DFT results

Kr + Lu system (two neutral atoms in free space), ΔE = E_pair − ΣE_atom, lowest electronic state identified | scalar-relativistic LDA (remark: not checked against measurements) | pair potential V(r) at r = 1.4 Å 41.88 eV | pair potential V(r) at r = 1.5 Å 28.66 eV | pair potential V(r) at r = 1.6 Å 19.68 eV | pair potential V(r) at r = 1.8 Å 9.279 eV | pair potential V(r) at r = 2 Å 4.359 eV | pair potential V(r) at r = 2.2 Å 2.012 eV
Se + Ba system (two neutral atoms in free space), ΔE = E_pair − ΣE_atom, lowest electronic state identified | scalar-relativistic Hartree-Fock (remark: not checked against measurements) | pair potential V(r) at r = 1.3 Å 78.28 eV | pair potential V(r) at r = 1.4 Å 54.37 eV | pair potential V(r) at r = 1.5 Å 37.74 eV | pair potential V(r) at r = 1.6 Å 25.95 eV | pair potential V(r) at r = 1.8 Å 11.81 eV | pair potential V(r) at r = 2 Å 4.368 eV
Al + Y system (two neutral atoms in free space), ΔE = E_pair − ΣE_atom, lowest electronic state identified | scalar-relativistic Hartree-Fock (remark: not checked against measurements) | pair potential V(r) at r = 0.5 Å 1050.0 eV | pair potential V(r) at r = 0.6 Å 589.1 eV | pair potential V(r) at r = 0.7 Å 355.5 eV | pair potential V(r) at r = 0.8 Å 231.8 eV | pair potential V(r) at r = 0.9 Å 158.3 eV | pair potential V(r) at r = 1 Å 110.0 eV
Li + Ti system (two neutral atoms in free space), ΔE = E_pair − ΣE_atom, lowest electronic state identified | scalar-relativistic PBE0 (remark: not checked against measurements) | pair potential V(r) at r = 1.3 Å 5.478 eV | pair potential V(r) at r = 1.4 Å 3.848 eV | pair potential V(r) at r = 1.5 Å 2.772 eV | pair potential V(r) at r = 1.6 Å 1.996 eV | pair potential V(r) at r = 1.8 Å 0.875 eV | pair potential V(r) at r = 2 Å 0.122 eV
Cl + Ir system (two neutral atoms in free space), ΔE = E_pair − ΣE_atom, lowest electronic state identified | scalar-relativistic CCSD(T) (remark: not checked against measurements) | pair potential V(r) at r = 0.4 Å 3534.1 eV | pair potential V(r) at r = 0.45 Å 2492.0 eV | pair potential V(r) at r = 0.5 Å 1794.3 eV | pair potential V(r) at r = 0.6 Å 994.1 eV | pair potential V(r) at r = 0.7 Å 587.0 eV | pair potential V(r) at r = 0.8 Å 354.7 eV
Na + Sc system (two neutral atoms in free space), ΔE = E_pair − ΣE_atom, lowest electronic state identified | scalar-relativistic ωB97M-V (remark: not checked against measurements) | pair potential V(r) at r = 0.9 Å 86.76 eV | pair potential V(r) at r = 1 Å 60.51 eV | pair potential V(r) at r = 1.1 Å 41.71 eV | pair potential V(r) at r = 1.2 Å 28.60 eV | pair potential V(r) at r = 1.3 Å 19.70 eV | pair potential V(r) at r = 1.4 Å 13.59 eV
an isolated pair of neutral Ar and W atoms, lowest electronic state found, relative to the separate atoms | scalar-relativistic Hartree-Fock (remark: not checked against measurements; lacks spin-orbit coupling, which matters here) | pair potential V(r) at r = 1 Å 149.6 eV | pair potential V(r) at r = 1.1 Å 99.91 eV | pair potential V(r) at r = 1.2 Å 67.64 eV | pair potential V(r) at r = 1.3 Å 46.44 eV | pair potential V(r) at r = 1.4 Å 32.28 eV | pair potential V(r) at r = 1.5 Å 22.59 eV
an isolated pair of neutral Cr and Au atoms, lowest electronic state found, relative to the separate atoms | scalar-relativistic r2SCAN (remark: not checked against measurements) | pair potential V(r) at r = 1.3 Å 40.98 eV | pair potential V(r) at r = 1.4 Å 26.16 eV | pair potential V(r) at r = 1.5 Å 16.13 eV | pair potential V(r) at r = 1.6 Å 9.572 eV | pair potential V(r) at r = 1.8 Å 2.401 eV | pair potential V(r) at r = 2 Å -0.699 eV
an isolated pair of neutral Cl and Mo atoms, lowest electronic state found, relative to the separate atoms | scalar-relativistic MP2 (remark: not checked against measurements) | pair potential V(r) at r = 0.3 Å 5113.1 eV | pair potential V(r) at r = 0.35 Å 3567.8 eV | pair potential V(r) at r = 0.4 Å 2514.6 eV | pair potential V(r) at r = 0.45 Å 1788.5 eV | pair potential V(r) at r = 0.5 Å 1309.6 eV | pair potential V(r) at r = 0.6 Å 757.8 eV
Rh + Pb system (two neutral atoms in free space), ΔE = E_pair − ΣE_atom, lowest electronic state identified | scalar-relativistic MP2 (remark: not checked against measurements) | pair potential V(r) at r = 0.8 Å 790.0 eV | pair potential V(r) at r = 0.9 Å 484.6 eV | pair potential V(r) at r = 1 Å 307.3 eV
Y + Au system (two neutral atoms in free space), ΔE = E_pair − ΣE_atom, lowest electronic state identified | scalar-relativistic CCSD(T) (remark: not checked against measurements) | pair potential V(r) at r = 1.4 Å 41.41 eV | pair potential V(r) at r = 1.5 Å 26.47 eV | pair potential V(r) at r = 1.6 Å 16.67 eV | pair potential V(r) at r = 1.8 Å 5.560 eV | pair potential V(r) at r = 2 Å 0.394 eV | pair potential V(r) at r = 2.2 Å -1.979 eV
Zn + I system (two neutral atoms in free space), ΔE = E_pair − ΣE_atom, lowest electronic state identified | scalar-relativistic r2SCAN (remark: not checked against measurements) | pair potential V(r) at r = 0.3 Å 9601.3 eV | pair potential V(r) at r = 0.35 Å 6462.3 eV | pair potential V(r) at r = 0.4 Å 4552.9 eV | pair potential V(r) at r = 0.45 Å 3220.1 eV | pair potential V(r) at r = 0.5 Å 2300.2 eV | pair potential V(r) at r = 0.6 Å 1267.1 eV
an isolated pair of neutral Mg and Ba atoms, lowest electronic state found, relative to the separate atoms | scalar-relativistic PBE0 (remark: not checked against measurements) | pair potential V(r) at r = 3 Å 0.495 eV | pair potential V(r) at r = 3.25 Å 0.293 eV | pair potential V(r) at r = 3.5 Å 0.040 eV
Co + Tl system (two neutral atoms in free space), ΔE = E_pair − ΣE_atom, lowest electronic state identified | scalar-relativistic Hartree-Fock (remark: not checked against measurements; lacks spin-orbit coupling, which matters here) | pair potential V(r) at r = 1 Å 189.6 eV | pair potential V(r) at r = 1.1 Å 124.7 eV | pair potential V(r) at r = 1.2 Å 83.56 eV | pair potential V(r) at r = 1.3 Å 56.36 eV | pair potential V(r) at r = 1.4 Å 38.03 eV | pair potential V(r) at r = 1.5 Å 25.71 eV
Se + Hg system (two neutral atoms in free space), ΔE = E_pair − ΣE_atom, lowest electronic state identified | scalar-relativistic Hartree-Fock (remark: not checked against measurements) | pair potential V(r) at r = 0.35 Å 9337.1 eV | pair potential V(r) at r = 0.4 Å 6442.3 eV | pair potential V(r) at r = 0.45 Å 4552.1 eV | pair potential V(r) at r = 0.5 Å 3242.8 eV | pair potential V(r) at r = 0.6 Å 1719.2 eV | pair potential V(r) at r = 0.7 Å 988.9 eV
Se + Xe system (two neutral atoms in free space), ΔE = E_pair − ΣE_atom, lowest electronic state identified | scalar-relativistic LDA (remark: not checked against measurements) | pair potential V(r) at r = 0.7 Å 901.6 eV | pair potential V(r) at r = 0.8 Å 548.0 eV | pair potential V(r) at r = 0.9 Å 341.9 eV | pair potential V(r) at r = 1 Å 221.9 eV | pair potential V(r) at r = 1.1 Å 148.5 eV | pair potential V(r) at r = 1.2 Å 101.0 eV
Co + Br system (two neutral atoms in free space), ΔE = E_pair − ΣE_atom, lowest electronic state identified | scalar-relativistic Hartree-Fock (remark: not checked against measurements) | pair potential V(r) at r = 0.25 Å 9725.1 eV | pair potential V(r) at r = 0.3 Å 6413.2 eV | pair potential V(r) at r = 0.35 Å 4286.6 eV | pair potential V(r) at r = 0.4 Å 2917.8 eV | pair potential V(r) at r = 0.45 Å 2065.5 eV | pair potential V(r) at r = 0.5 Å 1515.6 eV
Ca + Nb system (two neutral atoms in free space), ΔE = E_pair − ΣE_atom, lowest electronic state identified | scalar-relativistic PBE0 (remark: not checked against measurements) | pair potential V(r) at r = 1.2 Å 53.38 eV | pair potential V(r) at r = 1.3 Å 35.14 eV | pair potential V(r) at r = 1.4 Å 22.91 eV | pair potential V(r) at r = 1.5 Å 14.76 eV | pair potential V(r) at r = 1.6 Å 9.407 eV | pair potential V(r) at r = 1.8 Å 3.732 eV
Be + In system (two neutral atoms in free space), ΔE = E_pair − ΣE_atom, lowest electronic state identified | scalar-relativistic r2SCAN (remark: not checked against measurements) | pair potential V(r) at r = 1.5 Å 5.748 eV | pair potential V(r) at r = 1.6 Å 3.736 eV | pair potential V(r) at r = 1.8 Å 1.365 eV | pair potential V(r) at r = 2 Å 0.157 eV | pair potential V(r) at r = 2.2 Å -0.538 eV | pair potential V(r) at r = 2.4 Å -0.791 eV
He + Si system (two neutral atoms in free space), ΔE = E_pair − ΣE_atom, lowest electronic state identified | scalar-relativistic CCSD(T) (remark: not checked against measurements) | pair potential V(r) at r = 1.2 Å 3.694 eV | pair potential V(r) at r = 1.3 Å 2.511 eV | pair potential V(r) at r = 1.4 Å 1.768 eV | pair potential V(r) at r = 1.5 Å 1.281 eV | pair potential V(r) at r = 1.6 Å 0.945 eV | pair potential V(r) at r = 1.8 Å 0.522 eV
Sc + Ag system (two neutral atoms in free space), ΔE = E_pair − ΣE_atom, lowest electronic state identified | scalar-relativistic Hartree-Fock (remark: not checked against measurements) | pair potential V(r) at r = 2 Å 2.894 eV | pair potential V(r) at r = 2.2 Å 1.212 eV | pair potential V(r) at r = 2.4 Å 0.287 eV
Ag + Ba system (two neutral atoms in free space), ΔE = E_pair − ΣE_atom, lowest electronic state identified | scalar-relativistic CCSD(T) (remark: not checked against measurements) | pair potential V(r) at r = 0.45 Å 4792.6 eV | pair potential V(r) at r = 0.5 Å 3541.5 eV | pair potential V(r) at r = 0.6 Å 1988.7 eV | pair potential V(r) at r = 0.7 Å 1162.1 eV | pair potential V(r) at r = 0.8 Å 726.5 eV | pair potential V(r) at r = 0.9 Å 458.2 eV
Mn + Xe system (two neutral atoms in free space), ΔE = E_pair − ΣE_atom, lowest electronic state identified | scalar-relativistic ωB97M-V (remark: not checked against measurements) | pair potential V(r) at r = 0.3 Å 8417.0 eV | pair potential V(r) at r = 0.35 Å 5695.3 eV | pair potential V(r) at r = 0.4 Å 4003.9 eV | pair potential V(r) at r = 0.45 Å 2885.4 eV | pair potential V(r) at r = 0.5 Å 2080.0 eV | pair potential V(r) at r = 0.6 Å 1123.8 eV
neutral Pd atom interacting with a second neutral Pd atom in vacuum, ΔE = E_pair − ΣE_atom, lowest electronic state identified | scalar-relativistic ωB97M-V (remark: not checked against measurements) | pair potential V(r) at r = 0.8 Å 572.3 eV | pair potential V(r) at r = 0.9 Å 342.9 eV | pair potential V(r) at r = 1 Å 213.6 eV | pair potential V(r) at r = 1.1 Å 137.3 eV | pair potential V(r) at r = 1.2 Å 88.69 eV | pair potential V(r) at r = 1.3 Å 57.41 eV